compound  space group  system  functional  cell length a [angstrom]  lattice parameter c [angstrom]  average bond length at the dopant site (3 nearest neighbors) [angstrom]  relative change in volume per atom [%]
Bi5Sb3  R3m, #160  Sn_Bi center (next to 3 Sb), Sn doping level: 10%  r2SCAN meta-GGA  8.898  11.99  2.954  -2.019